DFT results

Calculations on Al2IrMn2PtRh2 [P-4m2, #115] (P-4m2 atomic arrangement with 100% mixed pairs) with r²SCAN yield a mean atomic volume of 13.8 Å³ per atom. With MVS, we obtain for Hf2FeCoNi2GaAl [Pmm2] a net spin moment of 0.38 μB/atom.